Simulation summary

RPBE ΔSCF on r²SCAN+rVV10 geometries predicts that an O atom (in C5H7CuO2; bonded to C and Cu; one of 2 alike) of the adsorbed product of the step Cu(acac)2 → Cu(acac)* + acac* on bare (111)-oriented rhodium surface (θ = 1.01 nm⁻²) (remark: its lab check passed, but had no case like this; the product may have lower forms) has a core-level O 1s binding energy (from the Fermi level, calibrated to one measured line) of 530.82 eV.
ωB97M-V//ωB97X-D3(BJ) predicts that an intermediate of the gas-phase abstraction WO2Cl2 + GeH3 → WO2Cl + GeH3Cl (doublet, with both the old and the new bonds, off the path) (remark: not checked against measurements; strong spin-orbit coupling is left out) has an enthalpy at 298 K relative to the separated reactants of -28.1 kJ/mol.
r²SCAN+rVV10 gives a lead adatom on aluminum (100) (remark: this method missed its lab check on metal adatoms) an adsorption energy from the free atom (negative if bound) of -3.575 eV.
r²SCAN+rVV10 predicts that SnO [P4/nmm, #129] (litharge structure, in tension along [001], other stresses relaxed) has a distance between the Sn-O neighbours that the load stretches most (at 7.5% tensile strain) of 2.221 Å, a distance between the Sn-O neighbours that the load stretches most (at 10% tensile strain) of 2.221 Å, a distance between the Sn-O neighbours that the load stretches most (at 10.6% tensile strain) of 2.221 Å, a distance between the Sn-O neighbours that the load stretches most (at 11.2% tensile strain) of 2.221 Å, a distance between the Sn-O neighbours that the load stretches most (at 11.9% tensile strain) of 2.221 Å and a distance between the Sn-O neighbours that the load stretches most (at 12.5% tensile strain) of 2.221 Å.
r²SCAN predicts that ZrO2 [P2_1/c, #14] (tensile loading ∥ [001], lateral and shear stresses relaxed, baddeleyite structure, a < b < c, monoclinic angle β = 99°) (remark: past the peak, where the crystal may have given way) has a transverse strain (along [010], at 8.4% tensile strain) of -3.1 %.
PBEsol on r²SCAN geometries gives Ca diffusing by the vacancy mechanism in NbN [P-6m2, #187] (on the Nb sublattice, in a pair with one Nb vacancy) (remark: the same calculation in r2SCAN missed its lab check; a structure wasn't relaxed in its final electronic state) an activation energy of diffusion at a fixed vacancy concentration of 2.43 eV.
r²SCAN-D4/SMD//B3LYP-D4 gives the aqueous cleavage of the Ga-O bond of Ga(OH)2(H2O)-OZn(OH)(H2O)2 (a cluster model of an oxide of In, Ga, Zn or Sn, such as IGZO or ITO) by HF with H3O⁺ (3 further explicit waters, etchant at 1 mol/L, its parts already together, a path on which the metal first binds the new group) (remark: this method missed its lab check; the metal has fewer neighbors than in many solids, so may react far more easily than its film; the metal may hold too few waters; ωB97M-V's barriers on metals are below measured ones; forms with a further bridge, which can be much lower, were left out) a Gibbs energy barrier at 25 °C (largest rise from the reactants or any minimum reached first) of 34.1 kJ/mol and a log10 of the Eyring rate per bond in s⁻¹ (25 °C, 1 mol/L of preassociated etchant) of 6.8.
transition-state theory with Eckart tunneling on ωB97M-V//ωB97X-D3(BJ) gives gas-phase ligand exchange between BBr3 and SiCl4 to form BBr2Cl and SiBrCl3 (remark: not checked against measurements) a log10 of the reaction probability per collision (100 °C, high-pressure limit) of -24.0, a log10 of the reaction probability per collision (200 °C, high-pressure limit) of -20.0, a log10 of the reaction probability per collision (300 °C, high-pressure limit) of -17.5 and a log10 of the reaction probability per collision (400 °C, high-pressure limit) of -15.6.
RPBE//rev-vdW-DF2 gives the dissociation of adsorbed CH3CH2I into adsorbed CH2CH2I and H on O-precovered Mo(110) (10.7 O atoms per nm²) (cell cross-section 1.12 nm^2) (remark: the layer rearranges into a higher form than its reference, and a lower one may exist; the layer rearranges into a lower form than its reference; the layer has a lower arrangement that the search missed; the barrier may be too high, as the path starts above the reactants' lowest state; further bonds break past the saddle) a reverse activation barrier from the separately adsorbed products of 0.75 eV.
ωB97M-V without VV10//ωB97X-D3(BJ) gives gaseous LaCl2(OEt) (name: dichloro(ethoxo)lanthanum) a dipole moment of 4.22 D.
r²SCAN on r²SCAN+rVV10 geometries gives a surface W atom (bonded to 10 W, and to 3 C of the adsorbate; 0.1 Å above the adsorbate-free surface's top heavy atom) beside intact adsorbed Mo(C6H6)2 on bare (110)-oriented tungsten surface (θ = 0.88 nm⁻²) (remark: partly dissociated, with a bond stretched by over 18%) a Bader charge of W (ground state) of 0.41 e and a Bader charge of W (with the core hole, counting its charge) of -0.20 e.
ωB97M-V/SMD//B3LYP-D4 predicts that the third transition state in the aqueous cleavage of the Si-O bond of SiF3-OTi(OH)3 (a cluster model of a silicate of Ti) by water (3 further explicit waters, in pure water, associative path; at this point: Si-O breaks) (remark: the vibrations don't confirm a saddle) has a Si-O Wiberg bond order (bond to the leaving group) of 0.11, an intrinsic atomic orbital charge on the central Si of 2.09 e and an intrinsic atomic orbital charge on the leaving O of -0.77 e.